Calculated properties

Q: What does hybrid DFT (HSE06) give for YInAlN3 in #4?
A: The theoretical largest Eg near the Fermi energy is 3.191 eV and the theoretical highest occupied to lowest unoccupied eigenvalue gap is 3.191 eV.

Q: What does HSE12s give for SrZn2AlSi in #107?
A: The DOS within ~0.2 eV of EF is 0.203 states/eV per atom.